Computed values

* alpha-Al2O3 in R-3c, La on Al's site next to a vacancy of O, net spin 1 μB at charge +1 and 0 μB at charge 0: DD-r²SCAN (remark: such barriers missed their lab check, and real ones can be far lower) classical electron-capture energy barrier from the crossing of the configuration-coordinate curves, initial charge +1 1.53 eV, Marcus barrier for electron capture in charge state +1 1.31 eV
* Pt in Fm-3m, P trapped at a vacancy, P next to 8 Pt, including the vacancy's formation, P taken from P2 gas: r²SCAN+rVV10 on rescaled r²SCAN geometries (remark: not checked against measurements; run without spin, though r2SCAN would give the crystal moments) heat of solution without zero-point correction -1.08 eV, E_sol incl. r2SCAN ZPE -1.06 eV
* H-terminated diamond(111), one H per top-layer C atom, etch step (*C)3CH + NF2(g) → (*C)3C• + NHF2(g) (NF2• taking H), simulation box with 0.88 nm² in-plane area: HSE06-D3(BJ)//r²SCAN+rVV10 with a ωB97M-V cluster correction (remark: not checked against measurements) ΔE (separated reactants → separated products) 1.15 eV, energy change on forming the adsorbed products from the separated reactants 0.80 eV, desorption energy E_des of the volatile product 0.35 eV
* hydroxyl-covered anatase TiO₂(001) with a terminal OH density of 4.7 × 10¹⁴ cm⁻², C atom (bonded to 3 H and C) of intact adsorbed Si(nPr)(OMe)3, surface coverage 0.78 nm⁻²: HSE06 ΔSCF on r²SCAN+rVV10 geometries (remark: its lab check passed, but had no case like this; the real surface's full reconstruction is left out) C 1s binding energy (referenced to the vacuum level of the adsorbate-free surface, calibrated to one measured line) 290.24 eV
* clean GaN(10-10), reaction NH2N(CH3)2(g) → NH2* + N(CH3)2* (dissociative adsorption; NH2 goes to the N atom and N(CH3)2 to the Ga atom) at two top atoms that face each other across a trough (bare Ga and bare N), 1.32 nm² cell: r²SCAN+rVV10 (remark: this method missed its lab check on barriers) ΔE‡ (from the adsorbed state) 2.56 eV, E_TS relative to separated reactants 0.24 eV, E_a,rev 1.83 eV
* reaction chd* → cyclo[CH2CHCHCHCHCH]* + H* on Ru(0001) precovered with 1.3 dmbd per nm², 1.59 nm² cell, chd: 1,3-cyclohexadiene, dmbd: 2,3-dimethylbutadiene: rev-vdW-DF2 TS C···H distance (bond cleavage) 1.36 angstrom, modulus of the imaginary harmonic frequency of the transition structure on a rigid slab 434 cm-1, net adsorbate charge at the transition state from Bader analysis -0.43 e, ZPE correction to the forward barrier -0.11 eV
* amorphous In-Ga-Zn oxide (In:Ga:Zn = 4:1:1), O atom (bonded to 2 In and 1 Ga; 2.86 Å from the defect) at interstitial H (charge -1; as H on metal; nearest metals Zn at 1.6 Å, In at 1.9 Å, Ga at 2.8 Å, In at 2.9 Å and Ga at 3.0 Å): r²SCAN (remark: not checked against measurements; a learned potential made the glass; usually not the lowest form at this charge; includes a lasting rearrangement of the glass; without the cell's charged background, about 0.2 eV higher per unit of positive charge; with the core hole its sign may differ) O 1s BE shift (initial state only) vs. mean O BE of the defect-free film -0.73 eV, initial-state oxygen 1s core-electron binding energy minus that of the same atom without the defect -0.17 eV
* N on O's site near the interface of amorphous Al2O3 on amorphous InGaZn4O7, 6.4 Å into the amorphous InGaZn4O7 from interface 1, at a site bonded to 1 Ga + 1 In + 2 Zn: TASK (remark: one site in one model; the glass itself may hold the carrier; a nearby site is lower; a lower state of another sort isn't counted; includes a wider rearrangement of the stack; not converged with the cell's size; the same calculation in HSE06 missed its lab check) E(+5/+2) − E_V, with E_V of amorphous InGaZn₄O₇ 0.35 eV
* gaseous SiF(NCO), name: fluoro(isocyanato)silicon: G0W0@ωB97X-D3(BJ)//ωB97X-D3(BJ) (remark: not checked against measurements) BE of occupied level 9 (levels counted from the highest, degeneracies grouped) 20.4 eV, BE of occupied level 10 (levels counted from the highest, degeneracies grouped) 29.4 eV, BE of occupied level 11 (levels counted from the highest, degeneracies grouped) 34.6 eV, BE of occupied level 12 (levels counted from the highest, degeneracies grouped) 37.3 eV
* C-type yttrium oxide, Sb_{Y} center, Y sublattice position coordinated by 6 O atoms, mean separation 2.28 Å, total spin magnetization 1 μB (charge state +1), 0 μB (charge state 0): DD-r²SCAN (remark: one charge is never the lowest (negative U)) generalized coordinate change ΔQ, charge states +1/0 2.77 amu^½ Å, largest atomic displacement between the +1 and 0 charge states 0.33 angstrom
* reaction MoH2Cp2* → MoH2(Cp)* + (Cp)* on Si-terminated tetragonal MoSi2(112) precovered with 19.4 Mo per nm², slab area 1.65 × 10⁻¹⁴ cm² per cell: harmonic transition-state theory on rev-vdW-DF2 (remark: this method missed its lab check on clean surfaces' barriers; an adsorbate's ring lies on the surface, and has nearly left its metal; an adsorbed state may be short-lived; the surface itself rearranges; may be too fast, as any rise to the separated fragments isn't counted; DFT didn't follow the whole path) log₁₀ of the forward rate constant k_f (s⁻¹) at 200 °C 7.8, log₁₀ of the forward rate constant k_f (s⁻¹) at 300 °C 8.5, log₁₀ of the forward rate constant k_f (s⁻¹) at 400 °C 9.0
* transition state of the gas-phase ligand exchange InF3 + Si(CH3)3(N(CH3)2) → In(N(CH3)2)F2 + SiF(CH3)3, on the singlet potential energy surface: ωB97X-D3(BJ) length of the breaking In–F bond 2.12 angstrom, MBO(In–F) for the breaking bond 0.33, length of the breaking Si–N bond 2.12 angstrom, MBO(Si–N) for the breaking bond 0.57, r(In–N) for the bond being formed 2.09 angstrom, forming-bond In-N Mayer BO 0.64
* near-interface Si dangling bond backed by three C, SiO₂ on 4H-SiC(11̄00), 0.2 Å into the 4H-SiC from interface 1, total charge 0, reaction: Si• + HF → Si-F + H: HISS (remark: one path at one site in one model; the released atom ends up bonded, not free; not checked against measurements) ΔE_IS vs. DB⁰ + HF(g) -0.31 eV
* wurtzite aluminum nitride, (O_{N} + C_{N}) complex, charge +1, spin 1/2, about C1 symmetry, nucleus: Al with 3 N at 1.88 to 1.90 Å and 1 C at 1.95 Å, 1.95 Å from the atom with the most spin: HSE06 (remark: the isotropic part lacks core polarization) isotropic hyperfine parameter a for ²⁷Al -23.6 MHz, ²⁷Al anisotropic hyperfine constant b (A∥ = a + 2b) 1.66 MHz
* C-doped Pca2₁ ZrO₂ with C substituting on 1.56% of the anion sublattice and compensating O vacancies on 1.56% of O sites, stress-free Zr₃₂CO₆₂ cell, monodomain, 1 = long axis, 3 = polarization direction with fluorite as the nonpolar reference: PBEsol (remark: not checked against measurements) piezoelectric charge coefficient (d33) -1.5 pm/V, piezoelectric charge coefficient (d31) -1.6 pm/V, piezoelectric charge coefficient (d32) -2.7 pm/V, piezoelectric charge coefficient (d15) -1.7 pm/V, piezoelectric charge coefficient (d24) 12.9 pm/V, d33,f (clamped film, along c) -2.93 pm/V
* vacancy-mediated diffusion of substitutional S paired with a vacancy on the Al sublattice along the Σ3 (112)[11̄0] symmetric tilt boundary of CsCl-type RhAl: r²SCAN (remark: not checked against measurements) segregation energy relative to the same defect in bulk RhAl (negative = favourable) -1.18 eV
* rock salt AlN with In on 8.33% of the cation sites and Lu on 8.33% of the cation sites, stress-free, one quasi-random Al40In4Lu4N48 cell: LDA (remark: the same calculation in r2SCAN+rVV10 missed its lab check) relative energy with respect to the wurtzite phase 287.8 meV per formula unit
* the reaction Rh(CH2CHCHCH2)(Cp)* → Rh(Cp)* + CH2CHCHCH2* on Rh(111) precovered with 12.7 H per nm², 1.57 nm² cell: RPBE//rev-vdW-DF2 (remark: no saddle was found on the path; the clean surface's value is doubtful) shift in the gas-referenced energy maximum of the proposed path relative to the clean surface 1.63 eV
* Si–Si bond scission by HF₂⁻ in water for the silicon model cluster Si(SiH₃)(OH)₂–SiH₃, no additional explicit waters, 1 M etchant, associative pathway: LC-ωPBE-D3(BJ)/SMD//B3LYP-D4 (remark: this method missed its lab check; the change with temperature is unreliable; with so few waters the barrier may be far off) common logarithm of the transition-state theory (TST) rate per bond per second in 1 molar etchant at 80 °C 3.6
* gaseous Mo(PhEt)(CO)3, name: tricarbonyl(ethylbenzene)molybdenum: G0W0@ωB97X-D3(BJ)//ωB97X-D3(BJ) (remark: not checked against measurements) BE of occupied level 25 (levels counted from the highest, degeneracies grouped) 25.5 eV, BE of occupied level 26 (levels counted from the highest, degeneracies grouped) 27.4 eV, BE of occupied level 27 (levels counted from the highest, degeneracies grouped) 33.3 eV
* F absorbed interstitially beneath the Ni-terminated (100) surface of δ-phase Ni₂Si, cell axes with b < a < c, 1.9 F/nm², most stable site within the top 2.15 Å: RPBE on rescaled rev-vdW-DF2 geometries (remark: the same calculation in rev-vdW-DF2 missed its lab check on pure metals) energy relative to the adsorbed state F* 3.55 eV
* interstitial O near the interface of amorphous Al2O3 on amorphous InGa3Zn2O8, 0.8 Å into the amorphous InGa3Zn2O8 from interface 1, bonded to 1 O + 1 Zn at charge +1, bonded to 1 Al + 1 Ga + 1 Zn at charge -2: HSE06 (remark: one site in one model; a metastable level; the glass itself may hold the carrier; includes a wider rearrangement of the stack; the defect moves or rebonds away from this site; its depth differs with its charge; this method missed its lab check) E(0/-1) − E_V, with E_V of amorphous InGa₃Zn₂O₈ 2.72 eV, depth of the (0/-1) defect level below the conduction band edge of amorphous InGa₃Zn₂O₈ 0.14 eV, E(0/-1) − E_V, with E_V of amorphous Al₂O₃ 2.47 eV, depth of the (0/-1) defect level below the conduction band edge of amorphous Al₂O₃ 2.97 eV
* Si₂₈B₆P₄O₇₅ glass (a borophosphosilicate with Si, B and P in the atomic proportions 14:3:2), reaction B-O + HBr → B-Br + H-O of one molecule with one B-O bond, for one 1.37 Å B–O bond chosen for a low-energy transition state, attacked B bonded to 3 O, leaving O bonded to 1 B and 1 Si with a bond angle of 118°: r²SCAN+rVV10 (remark: barely checked against measurements; the glass is a bond-switching model; probably about 0.2 eV too low, to judge by coupled cluster on molecules; the attacked bond doesn't fully break) transition-state energy relative to the gas-phase molecule and pristine glass 0.64 eV, activation energy relative to the molecule's lowest-energy state next to the bond 1.06 eV
* Si in Fd-3m, Se on Si's site at the 90° Shockley partial, Burgers vector 1/6⟨112⟩, line along ⟨110⟩, glide plane (111), core structure: glide set, with the single-period reconstruction, one defect per 15.4 Å of line: HSE06 on r²SCAN geometries (remark: the same calculation in r2SCAN missed its lab check; the clean core has a lower form, which was corrected for) segregation energy to the dislocation with E_F at VBM + 0.1 eV, sign chosen so that positive means attraction 0.65 eV, segregation energy to the dislocation with E_F at VBM + 0.98 eV, sign chosen so that positive means attraction 1.59 eV